## Cu(111) (bare) versus SiOCH, represented by methylated amorphous SiO2 with 2.8 Si–CH3 and 1.4 OH per nm², initial uptake of trihydrido(trimethylamine)aluminium with no inhibitor, precursor at 10 Pa
transition-state theory on optB88-vdW//r2SCAN+rVV10 (no better than guessing on published processes) results
remark: r2SCAN+rVV10 missed its lab check on sticking probabilities; first steps on ideal surfaces, not a film's selectivity; one patch of a glass that a learned potential made; the slab may have a lower form; this approach missed its lab check on selectivity; uptake on Cu(111) may be too high
log10(R_Cu(111)/R_SiOCH) for uptake at 150 °C: 0.5
log10(R_Cu(111)/R_SiOCH) for uptake at 250 °C: 1.2
log10(R_Cu(111)/R_SiOCH) for uptake at 350 °C: 1.8